optB88-vdW gives Si substituting for Sb (site 6 of 7) in InGa3Al3Sb7 (R3m) (1 in 28) a calculated energy gap between occupied and unoccupied states of 0.000 eV. AM05 gives a substitutional Se impurity at the B site in AlB2-type B2Ta (1 of 16 replaced) (remark: doubtful: it includes the strain energy of another functional's geometry) an energy of substitution of 8.0 eV. HSE06 predicts that CrRh2Te4 (C2/m) has a magnetization M of 0.6 μB per atom. PET-OMat-S (machine-learned potential) gives Ag2Au2Ti7Zr (I4mm) a volume of 18 Å³/atom. MACE-MPA-0 (machine-learned potential) gives BaCoLa2O12SrTe2 (R3) a modulus of rigidity (Hill average) of 42.24 GPa, an E_VRH of 110.5 GPa, an ω_max(Γ) of the simulation cell of 662.8 1/cm, a mixing energy relative to Ba2La2CoTe2O12 and Sr2La2CoTe2O12 in the R-3 structure of 3.055 meV/atom, a Hill-averaged Poisson ratio of 0.308 and a polycrystalline longitudinal sound velocity of 4.894 km/s. r2SCAN+rVV10 predicts that the (11-20) surface of MgHf2Ni4Al (P-3m1) (10.3 Å film) has an electron work function of 4.3 eV. r2SCAN gives neutral H at an interstitial site in Mo2STe7W2 (P1) (24-atom cell, μi = μi(pure element)) (remark: doubtful: it includes the strain energy of another functional's geometry) a ΔEf of 0.6 eV. r2SCAN gives AlCu2Ni3 (P-3m1) an E_f of -0.2 eV atom⁻¹. HSE06 predicts that MgGaAs (C2) (remark: doubtful) has a calculated direct band gap of 0.732 eV. r2SCAN predicts that Pb2SeSrTe2 (C2) has a mixing energy relative to SrPb2Te3 and SrPb2Se3 in the Immm structure of 15.34 meV/atom. v2-sregTM gives a (10-10)-oriented Al3Ge2Mg3Pt surface (P-62m) (11.7 Å slab) an electron work function of 3.9 eV. HSE06 gives a substitutional Y impurity at the Zr site in K2Li2Te4Zr (C2) (1 of 4 replaced) an energy of substitution of 0.5 eV. HSE06+D3(BJ) predicts that InSiTe3 (P-31m) has a calculated largest energy gap near the Fermi level of 0.776 eV and a calculated energy gap between occupied and unoccupied states of 0.776 eV. PBEsol gives a substitutional Ba impurity at the Nb site in monoclinic NbO4Y (1 of 4 replaced) a largest single-site spin moment (m_max) of 0.637 μ_B. PBEsol gives a substitutional Ca impurity at the Sr site (8-fold site) in O7Sn2Sr3 (Cmcm) (1 of 6 replaced) an energy of substitution of 0.0 eV. LDA predicts that the (001) surface of RuCoAl (Cmcm) (10.6 Å film) has an electron work function of 5.0 eV. r2SCAN predicts that a (11-20)-oriented Al3CoNi2Ru2 surface (R3m) (10.2 Å slab) has a surface energy of 2.1 J/m^2. rev-vdW-DF2 gives a neutral vacant Nb site in C6Nb2Ta3V (C2/m) (36-atom supercell) a DOS near EF (about ±0.4 eV) of 0.348 states/eV per atom. PET-MAD-S 1.6 (machine-learned potential) predicts that GePd5 (C2/m) has an E_f of -0.3 eV atom⁻¹. PBEsol predicts that Mn2RuAl5 (Imm2) has a density of 5.460 g/cm³, an avg. NN distance rNN of 2.516 Å, a unit-cell parameter a of 4.305 Å, a unit-cell parameter b of 4.305 Å, a c of 22.70 Å and a mean interatomic distance between manganese and its 8 nearest neighbouring atoms of 2.541 Å. rMS-RPBEl gives CHf2N2Nb (I4mm) a DOS near EF (about ±0.2 eV) of 0.292 states/eV per atom. EAM (force field) predicts that Pt3Cu4 (R3) has a C44 of 37.85 GPa, a Hill-averaged Poisson ratio of 0.383, a polycrystalline longitudinal sound velocity of 3.855 km/s, a S-wave velocity of the polycrystalline material of 1.679 km/s and a Debye temperature derived from elastic moduli of 243.2 K. r2SCAN predicts that Al substituting for Ga (site 2 of 3) in In3Ga3PAs5 (Cm) (1 in 9) has a unit-cell parameter a of 15.37 Å, a unit-cell parameter b of 4.115 Å, a c of 9.887 Å, a mean distance between the dopant and its 4 nearest neighbours of 2.469 Å and an atomic volume change ΔΩ/Ω0 of -0.047 %. LDA predicts that MgWRh2 (P4/mmm) has a volume of 14 Å³/atom.